compound, case, theory, ⁶⁹Ga quadrupole coupling constant [MHz], Voronoi spin population of the atom [electrons]
α-gallium nitride, "defect pair of a vacant gallium site and a beryllium-for-gallium substitution (VGa–BeGa), charge -1, spin 3/2, about C1 symmetry, nucleus: Ga with 4 N at 1.93 to 1.96 Å, 1.93 Å from the atom with the most spin", PBEsol on HSE06 geometries, -13.4, -0.001